DFT results

| Compound | Symmetry | System | Functional | Remark | Result | experimental value |
|---|---|---|---|---|---|---|
| YIrPtSi$_{2}$(100) | P4/nmm | 8.2 Å slab | optB88-vdW | doubtful: it includes the strain energy of another functional's geometry | surface energy σ 1.8 J m⁻² | - |
| SrCa$_{3}$Mg | Pm$\bar{3}$m | europium dopant on a strontium site (Eu$_{Sr}$), 1 out of 6 | SCAN+rVV10 | doubtful: it includes the strain energy of another functional's geometry | substitutional energy -0.8 eV | - |
| Zr$_{3}$Ru$_{2}$Si$_{4}$(010) | C2/m | 4.0 Å slab | PET-MAD-S 1.6 (machine-learned potential) | - | surface energy σ 2.1 J m⁻² | - |
| CsCu2Cl2I | P21/m | (100) surface, 14.1 Å film | GAM | - | calculated lowest direct band-gap energy E$_{dir}$ 2.181 eV | - |
| Cd$_{3}$ZnSeTe$_{3}$ | Pmm2 | antimony dopant on a tellurium site (Sb$_{Te}$) (next to 3 Cd and 1 Zn), 1 out of 12 | DFT-HSE06 | - | calculated largest E$_{g}$ near the Fermi energy 1.202 eV; calculated electronic gap between occupied and empty levels 0.000 eV | - |
| K$_{3}$Ta$_{2}$PbO$_{9}$ | P$\bar{3}$m1 | barium dopant on a potassium site (Ba$_{K}$) (site 1 of 2), 1 out of 6 | r2SCAN+SOC | - | density of states N(E) averaged over approximately E$_{F}$ ± 0.4 eV 0.376 states/eV per atom | - |
| TiB2 | P-3m1 | Mn substituting for Ti, 1 in 18 | DFT-HSE06 | - | density of states N(E) averaged over approximately E$_{F}$ ± 0.4 eV 0.099 states/eV per atom; spin polarization P close to the Fermi level 16.37 %; total spin moment per cell 3.915 Bohr magnetons; largest single-site spin moment (m$_{max}$) 3.681 Bohr magnetons | - |
| Sc$_{2}$In$_{2}$S | R$\bar{3}$m | - | EV93 | - | density of states N(E) averaged over approximately E$_{F}$ ± 0.2 eV 0.642 states/eV per atom | - |
| Ag2Al2STe3 | C2 | - | DFT-PBEsol | - | B$_{0}$ 54 GPa | - |
| W$_{3}$GaAl$_{3}$Ge$_{2}$(001) | C2 | 20.0 Å slab | DFT-PBEsol | - | density of states N(E) averaged over approximately E$_{F}$ ± 0.2 eV 0.428 states/eV per atom | - |
| post-perovskite magnesium metasilicate | - | cobalt dopant on a magnesium site (Co$_{Mg}$), 1 out of 6 | PBEsol+U | - | calculated largest E$_{g}$ near the Fermi energy 2.487 eV; calculated electronic gap between occupied and empty levels 2.487 eV | undoped MgSiO3 (enstatite, Pbca): band gap 8.8 eV (300 K, normal-incidence specular reflectance) |
| AuSnSb2 | Cmmm | (100) surface, 11.8 Å film | WC | - | calculated band gap 0.0 eV | - |